Simulation summary

Task: estimate the r2SCAN+rVV10 result for BiNbSe4 (bismuth niobium selenide) (space group P-1).
Answer: net magnetic moment μ 0.00 μ_B/atom

Task: estimate the r2SCAN result for MgRu2O5 (magnesium ruthenium oxide) (space group Cmcm).
Answer: net magnetic moment μ 0.00 μ_B/atom

Q: What does r2SCAN give for BiOF (bismuth oxyfluoride) (space group I41md)?
A: The net magnetic moment μ is 0.00 μ_B/atom.

Task: estimate the r2SCAN result for ZnFe4Mn3Ta3Hf (space group P3m1) (remark: the magnetic order is undecided).
Answer: net magnetic moment μ 0.72 μ_B/atom

Task: estimate the r2SCAN+rVV10 result for the Mn-Sn compound Mn3Sn (space group Pmmn).
Answer: net magnetic moment μ 0.77 μ_B/atom

Q: What does HSE06 give for Li2PO3F (space group Pnma)?
A: The net magnetic moment μ is 0.00 μ_B/atom.

Task: estimate the r2SCAN result for MgNb2N4 (magnesium niobium nitride) (space group Cmcm).
Answer: net magnetic moment μ 0.00 μ_B/atom

Q: What does r2SCAN+rVV10 give for Ba8W8C15 (barium tungsten carbide) (space group P1) (remark: the magnetic order is undecided)?
A: The net magnetic moment μ is 0.01 μ_B/atom.